r2SCAN+D3(BJ) run on VHgS2 (Pmc21), FM finished: density of states within about 0.4 eV of the Fermi level = 0.355 states/eV per atom, spin polarisation near the Fermi level = -55.97 %, largest spin moment on one atom = 0.816 μB
PET-OMAD-S (machine-learned potential) run on CrB-type ScSi (Cmcm), +3% biaxial strain in the (100) plane finished: volume = 18.3 Å³ per atom
r2SCAN meta-GGA run on AlGa6N2P5 (Cm) finished: electron effective mass = 0.32 electron masses
DFT (PBEsol) run on In2Se3 (R-3m), pressure: 2 GPa (remark: doubtful) finished: density of states within about 0.2 eV of the Fermi level = 0.836 states/eV per atom
PBEsol+SOC run on CoNi2 (Cmcm) finished: density of states within about 0.2 eV of the Fermi level = 1.197 states/eV per atom, largest spin moment on one atom = 1.680 μB, largest orbital moment on one atom, in size = 0.072 μB
r2SCAN0 run on C6H16CoN10O8 (P-1), under biaxial strain of +3.6% in the (001) plane, other dimensions fixed finished: magnetic moment = 0.07 μB per atom
mTASK run on PtMo2ReTe8 (P2/m) finished: density of states within about 0.4 eV of the Fermi level = 0.695 states/eV per atom
HISS run on Ag5ZrLu4 (P4/mmm) finished: volume = 22.4 Å³ per atom
DFT (PBEsol) run on Ni10Mn (C2/m), uniaxial strain ε = +2.4% along [010] finished: longest distance from Mn to its first shell of neighbours = 2.489 Å, mean transverse strain = -0.832 %
SevenNet-0+D3(BJ) (machine-learned potential) run on PbCsGeO3F (P-6m2) finished: lowest optical phonon at the zone centre (negative if imaginary) = -198.7 cm⁻¹
DFT (PBEsol) run on Ti2CoPd3Ge3 (Amm2) finished: volume = 14.8 Å³ per atom
SevenNet-0+D3(BJ) (machine-learned potential) run on CIF3 (Cmc21), ε_biax = +0.75% in the (010) plane finished: volume = 20.1 Å³ per atom
HSE12s run on C9H6FNO3S (P-1) finished: calculated smallest direct gap = 4.052 eV
HISS run on BaAg2Si (R3m) finished: calculated band gap = 0.00 eV
HSE06 hybrid DFT run on TiPbAs2O8 (C2/m) finished: electron effective mass = 1.22 electron masses
DFT (PBEsol) run on SnCoIn2 (P63/mmc) finished: density = 8.486 g/cm³, mean distance to the nearest neighbour = 2.710 Å, lattice constant a = 4.635 Å, lattice constant c = 8.568 Å, mean distance from the In site to its 11 nearest neighbours = 3.014 Å